DFT results

When solid Mo(C2HF2N)(CO)5 (C2HF2N has SMILES [C-]#[N+]C(F)F) (molecular crystal, space group P-1, 2 formula units per primitive cell, hypothetical packing copied from the Cr analogue) is calculated with r2SCAN+rVV10//rev-vdW-DF2 (remark: the same calculation in rev-vdW-DF2 missed its lab check on differences between like compounds), the static-lattice sublimation energy is 106.9 kJ mol⁻¹ and the molar sublimation enthalpy Δ_subH_m(298 K) is 101.1 kJ mol⁻¹.

We ran r2SCAN-D4//rev-vdW-DF2 on solid Ru(cod)(C6H4F2) (C6H4F2 has SMILES Fc1ccc(F)cc1) (molecular crystal, space group P212121, 4 formula units per primitive cell) (remark: the same calculation in rev-vdW-DF2 missed its lab check on differences between like compounds) and found that its static-lattice sublimation energy is 95.6 kJ mol⁻¹, its estimated sublimation enthalpy ΔH$_{sub}$ at 298 K (static ΔE$_{sub}$ − 2RT) is 90.7 kJ mol⁻¹ and its D4 dispersion contribution to the static sublimation energy is 60.9 kJ mol⁻¹.

When solid Ga(C8H19Sb)(tBu)3 (C8H19Sb has SMILES C[CH2][Sb]([CH2]C)[C](C)(C)C) (molecular crystal, space group P21/c, 4 formula units per primitive cell) is calculated with rev-vdW-DF2 (remark: this method missed its lab check on differences between like compounds; this functional's sublimation energies depend on the pseudopotentials), the static-lattice sublimation energy is 127.2 kJ mol⁻¹, the estimated sublimation enthalpy ΔH$_{sub}$ at 298 K (static ΔE$_{sub}$ − 2RT) is 122.2 kJ mol⁻¹, the crystal dissociation energy into unrelaxed monomers is 132.5 kJ mol⁻¹ and the energy change on relaxing an isolated molecule from its crystal geometry is -5.3 kJ mol⁻¹.

We ran r2SCAN-D4//rev-vdW-DF2 on solid Sn(C5H10NS2)2(tBu)2 (C5H10NS2 has SMILES CC(C)N(C)C(=S)[S-]) (molecular crystal, space group P2/c, 2 formula units per primitive cell) (remark: the same calculation in rev-vdW-DF2 missed its lab check on differences between like compounds) and found that its static-lattice sublimation energy is 150.1 kJ mol⁻¹, its estimated sublimation enthalpy ΔH$_{sub}$ at 298 K (static ΔE$_{sub}$ − 2RT) is 145.1 kJ mol⁻¹ and its D4 dispersion contribution to the static sublimation energy is 100.8 kJ mol⁻¹.

We ran r2SCAN+rVV10//rev-vdW-DF2 on solid Sn(C5H4NSe)2(Me)2 (C5H4NSe has SMILES [Se-]c1ccccn1) (molecular crystal, space group Pna21, 8 formula units per primitive cell) (remark: the same calculation in rev-vdW-DF2 missed its lab check on differences between like compounds) and found that its static-lattice sublimation energy is 131.5 kJ mol⁻¹ and its estimated sublimation enthalpy ΔH$_{sub}$ at 298 K (static ΔE$_{sub}$ − 2RT) is 126.6 kJ mol⁻¹.

We ran r2SCAN+rVV10//rev-vdW-DF2 on the sublimation Cu2(C10H17N2)2(s) → Cu2(C10H17N2)2(g) (C10H17N2 has SMILES CC1(C)CC2CC(C)(C)[N-]C2=N1) (molecular crystal, space group Pbca, 4 formula units per primitive cell) (remark: the same calculation in rev-vdW-DF2 missed its lab check on differences between like compounds) and found that its static-lattice sublimation energy is 161.5 kJ mol⁻¹ and its molar sublimation enthalpy Δ_subH_m(298 K) is 158.9 kJ mol⁻¹.

When solid Mo(C5H5)(CF3)(CO)3 (CF3 has SMILES F[C-](F)F) (molecular crystal, space group P1, 1 formula unit per primitive cell) is calculated with r2SCAN-D4//rev-vdW-DF2 (remark: the same calculation in rev-vdW-DF2 missed its lab check on differences between like compounds), the static-lattice sublimation energy is 90.4 kJ mol⁻¹, the molar sublimation enthalpy Δ_subH_m(298 K) is 85.4 kJ mol⁻¹ and the D4 dispersion contribution to the static sublimation energy is 47.6 kJ mol⁻¹.

When solid Ga(dmap)2Cl (molecular crystal, space group P-1, 2 formula units per primitive cell) is calculated with r2SCAN+rVV10//rev-vdW-DF2 (remark: the same calculation in rev-vdW-DF2 missed its lab check on differences between like compounds), the static-lattice sublimation energy is 120.4 kJ mol⁻¹ and the molar sublimation enthalpy Δ_subH_m(298 K) is 115.9 kJ mol⁻¹.

When solid Ga(C6H14PSe2)3 (C6H14PSe2 has SMILES CC(C)P(=[Se])([Se-])C(C)C) (molecular crystal, space group P21/c, 4 formula units per primitive cell) is calculated with rev-vdW-DF2 (remark: this method missed its lab check on differences between like compounds; the molecule's bonding changes as it leaves the crystal; this functional's sublimation energies depend on the pseudopotentials), the static-lattice sublimation energy is 207.9 kJ mol⁻¹, the estimated sublimation enthalpy ΔH$_{sub}$ at 298 K (static ΔE$_{sub}$ − 2RT) is 202.9 kJ mol⁻¹, the crystal dissociation energy into unrelaxed monomers is 222.5 kJ mol⁻¹ and the energy change on relaxing an isolated molecule from its crystal geometry is -14.6 kJ mol⁻¹.

We ran PBE0-D4//rev-vdW-DF2 on solid Hf(C5H5)2(OMe)Cl (molecular crystal, space group Pbca, 8 formula units per primitive cell, hypothetical packing copied from the Ti analogue) (remark: the same calculation in rev-vdW-DF2 missed its lab check on differences between like compounds) and found that its static-lattice sublimation energy is 96.2 kJ mol⁻¹, its estimated sublimation enthalpy ΔH$_{sub}$ at 298 K (static ΔE$_{sub}$ − 2RT) is 91.2 kJ mol⁻¹ and its D4 dispersion contribution to the static sublimation energy is 91.9 kJ mol⁻¹.

When solid Ir(cod)(C5H5) (molecular crystal, space group P21/c, 4 formula units per primitive cell, hypothetical packing copied from the Co analogue) is calculated with r2SCAN+rVV10//rev-vdW-DF2 (remark: the same calculation in rev-vdW-DF2 missed its lab check on differences between like compounds), the static-lattice sublimation energy is 111.0 kJ mol⁻¹ and the estimated sublimation enthalpy ΔH$_{sub}$ at 298 K (static ΔE$_{sub}$ − 2RT) is 106.0 kJ mol⁻¹.

We ran PBE0-D4//rev-vdW-DF2 on solid Ta(C2H6NO)2(NMe2)3 (C2H6NO has SMILES CN(C)[O-]) (molecular crystal, space group P21/c, 4 formula units per primitive cell) (remark: the same calculation in rev-vdW-DF2 missed its lab check on differences between like compounds) and found that its static-lattice sublimation energy is 88.0 kJ mol⁻¹, its estimated sublimation enthalpy ΔH$_{sub}$ at 298 K (static ΔE$_{sub}$ − 2RT) is 83.0 kJ mol⁻¹ and its D4 dispersion contribution to the static sublimation energy is 90.1 kJ mol⁻¹.

When the Cr(C$_6$H$_6$)$_2$ crystal (molecular crystal, space group Pa-3, 4 formula units per primitive cell) is calculated with r2SCAN-D4//rev-vdW-DF2 (remark: the same calculation in rev-vdW-DF2 missed its lab check on differences between like compounds), the static-lattice sublimation energy is 87.3 kJ mol⁻¹, the molar sublimation enthalpy Δ_subH_m(298 K) is 82.5 kJ mol⁻¹ and the D4 dispersion contribution to the static sublimation energy is 54.8 kJ mol⁻¹.

When solid Ti(C10H11)Cl3 (C10H11 has SMILES c1cc2c([cH-]1)C1CCC2C1) (molecular crystal, space group Pca21, 4 formula units per primitive cell) is calculated with PBE0-D4//rev-vdW-DF2 (remark: the same calculation in rev-vdW-DF2 missed its lab check on differences between like compounds), the static-lattice sublimation energy is 98.6 kJ mol⁻¹, the estimated sublimation enthalpy ΔH$_{sub}$ at 298 K (static ΔE$_{sub}$ − 2RT) is 93.6 kJ mol⁻¹ and the D4 dispersion contribution to the static sublimation energy is 96.2 kJ mol⁻¹.

When solid Al(C4H10NO)(tBu)2 (C4H10NO has SMILES CNCCC[O-]) (molecular crystal, space group Pbcn, 8 formula units per primitive cell, hypothetical packing copied from the Ga analogue) is calculated with r2SCAN-D4//rev-vdW-DF2 (remark: the same calculation in rev-vdW-DF2 missed its lab check on differences between like compounds), the static-lattice sublimation energy is 106.0 kJ mol⁻¹, the estimated sublimation enthalpy ΔH$_{sub}$ at 298 K (static ΔE$_{sub}$ − 2RT) is 101.1 kJ mol⁻¹ and the D4 dispersion contribution to the static sublimation energy is 57.2 kJ mol⁻¹.

We ran PBE0-D4//rev-vdW-DF2 on solid Ga(C9H22N3Si)(Me)2 (C9H22N3Si has SMILES [CH2-][Si](C)(C)C1N(C)CN(C)CN1C) (molecular crystal, space group P21/c, 4 formula units per primitive cell) (remark: the same calculation in rev-vdW-DF2 missed its lab check on differences between like compounds) and found that its static-lattice sublimation energy is 100.0 kJ mol⁻¹, its estimated sublimation enthalpy ΔH$_{sub}$ at 298 K (static ΔE$_{sub}$ − 2RT) is 95.1 kJ mol⁻¹ and its D4 dispersion contribution to the static sublimation energy is 104.1 kJ mol⁻¹.